LiGaSeS [I212121, no. 24] | HSE06 hybrid DFT | E_form -1.09 eV atom⁻¹
SrPt2CuSi2 [P-3m1, no. 164], As(Si) defect, 1 out of 8 | SOGGA | density of states within about 0.4 eV of the Fermi energy 0.370 states/eV per atom
Zr6CuTe2 [P-62m, no. 189], (10-10) facet, 6.6-Å-thick slab | optPBE-vdW | WF 3.74 eV
AcSCl [F-43m, no. 216] | HSE06 hybrid DFT | V/N 29.1 Å^3/atom
BaSrScTiO6 [F-43m, no. 216] | HSE06 hybrid DFT | polycrystalline transverse sound velocity 4.084 km/s | Debye temperature from elastic wave velocities 572.9 K
CdHg3Te4 [R3m], (11-20) surface, 11.5 Å film | HSE06 hybrid DFT | calculated minimum direct band gap 1.190 eV
TaIr2 [Cmmm, no. 65] | MACE-MPA-0 (machine-learned potential) | wavenumber of the lowest-lying optical phonon at the Brillouin zone centre (negative if imaginary) 76.62 cm-1
Sr2Ag2In [C2/c], (010) surface, 9.1 Å film | mBEEF | density of states within about 0.2 eV of the Fermi energy 0.612 states/eV per atom